Simulation summary

Q: What does GGA-PBEsol give for the band of the skeletal bend at N bonded to two C, Hf and N (mixed with the skeletal bend at Hf bonded to two Cl, two N and two O; 2 modes per cell) at the reacting site after the step O-HfCl3* + Me2NNH2 → O-HfCl2(NHNMe2)* + HCl (earlier: HfCl4 binds at O-H and loses Cl as HCl) on hydroxylated α-cristobalite SiO2(101) (single silanols, 4.9 OH/nm²) (1.6 nm² cell) (remark: not checked against measurements; the product may have lower forms)?
A: The out-of-plane IR intensity per cell is 15 km/mol.